La2Ni4CuSi3 (P-4m2), -1.5% biaxial strain in the (110) plane, other dimensions held by DFT-LDA -> electronic DOS in a window of about ±0.2 eV centered on the Fermi energy 0.687 states/eV per atom
Zr3PtNiMnAl3 (P-6) by MS2 (remark: doubtful) -> electronic DOS in a window of about ±0.2 eV centered on the Fermi energy 0.631 states/eV per atom
Ta-Ru-Co compound TaRu2Co (Pmm2) by GGA-PBEsol -> electronic DOS in a window of about ±0.2 eV centered on the Fermi energy 1.088 states/eV per atom
Ni-Cu compound NiCu6 (C2/m) by HSE12 -> electronic DOS in a window of about ±0.2 eV centered on the Fermi energy 0.248 states/eV per atom
WMo2 (P-1), at 5 GPa by optPBE-vdW -> electronic DOS in a window of about ±0.2 eV centered on the Fermi energy 0.592 states/eV per atom
Ta5W2 (I4/mmm) by MS1 -> electronic DOS in a window of about ±0.2 eV centered on the Fermi energy 0.938 states/eV per atom
lead selenide Pb2Se3 (R-3c), biaxial ε∥ = +0.5%, (0001) plane by DFT-LDA -> electronic DOS in a window of about ±0.2 eV centered on the Fermi energy 0.872 states/eV per atom
yttrium gallium tin silicide YGaSnSi (P4/mmm), biaxial ε∥ = +3%, (110) plane by HSE -> electronic DOS in a window of about ±0.2 eV centered on the Fermi energy 0.335 states/eV per atom, total energy per atom referenced to zero strain 18.61 meV atom⁻¹, mean in-plane stress (negative in compression) 4.347 GPa
GaIn4AsBi4 (R3m) by rMS-RPBEl -> electronic DOS in a window of about ±0.2 eV centered on the Fermi energy 0.149 states/eV per atom
MnPd3Co3Pt (P4mm), on the lattice of MnFe3Co3Pt by optB88-vdW -> electronic DOS in a window of about ±0.2 eV centered on the Fermi energy 1.137 states/eV per atom, near-EF spin polarization -17.81 %, maximum local spin moment 3.009 μB
niobium titanium nitride Nb2TiN3 (Immm), biaxial ε∥ = -1.5%, (100) plane by r²SCAN -> electronic DOS in a window of about ±0.2 eV centered on the Fermi energy 0.417 states/eV per atom, total energy per atom referenced to zero strain 8.587 meV atom⁻¹, mean in-plane stress (negative in compression) -9.151 GPa
Ti3Hf3C4 (P3m1), on the lattice of Ti3V3C4 by optPBE-vdW -> electronic DOS in a window of about ±0.2 eV centered on the Fermi energy 0.298 states/eV per atom